DFT results

According to DFT (r2SCAN), Al2 In1 Zr2 [P4/mbm] has a n(Zr 4d) per atom summed over filled states of 3.2, a mean energy of the filled zirconium 4d states measured from the Fermi level of -1.96 eV, a n(In 5s) per atom summed over filled states of 0.9, a mean energy of the filled indium 5s states measured from the Fermi level of -6.85 eV, a n(In 5p) per atom summed over filled states of 2.3 and a mean energy of the filled indium 5p states measured from the Fermi level of -3.31 eV. At the DFT (r2SCAN) level, Nb1 Pd1 Rh2 [P4/mmm] shows a n(Nb 4d) per atom summed over filled states of 4.0, a mean energy of the filled niobium 4d states measured from the Fermi level of -3.32 eV, a n(Rh 4d) per atom summed over filled states of 8.2, a mean energy of the filled rhodium 4d states measured from the Fermi level of -2.87 eV, a n(Pd 4d) per atom summed over filled states of 9.1 and a mean energy of the filled palladium 4d states measured from the Fermi level of -3.80 eV. At the r2SCAN+rVV10 level, Ag3SbTe3 [R-3] shows a formation energy of -0.06 eV/atom. At the DFT (r2SCAN) level, LaPd2Al4Si [P4/nmm] shows a formation energy of -0.79 eV/atom.